compound  space group  case  theory  average Si–In bond length (4 bonds of the defect Si, 64-site supercell, single k-point) [angstrom]
zinc-blende InP  F-43m  Si on P's site, charge -1, Td symmetry  HSE06 at r²SCAN's lattice  2.533